Crystal, Space group, Case, Functional, Volume [Å³/atom]
monoclinic magnesium zinc oxide Mg5ZnO6, #12, biaxially strained by -2.4% in the (001) plane, GGA-PBEsol, 9.1